aqueous cleavage of the Si-O bond of Si(OH)3-OSO2OH (a cluster model of SiO2 in sulfuric acid) by water (helped by NH3), 3 additional explicit water molecules, 1 M etchant, associative mechanism; r²SCAN-D4/SMD//B3LYP-D4 (remark: this method missed its lab check); ΔGRC relative to isolated reactants (T = 25 °C): -100.5 kJ/mol; Gibbs free energy of the first transition state (Si-O bond formation) relative to the separated reactants at 25 °C: -67.8 kJ/mol; free energy of the adduct intermediate relative to the isolated reactants at 25 °C: -83.2 kJ/mol; Gibbs free energy of TS2 (Si–O bond cleavage) relative to the separated reactants at 25 °C: -68.6 kJ/mol; free energy of the product complex with respect to the isolated reactants at 25 °C: -108.1 kJ/mol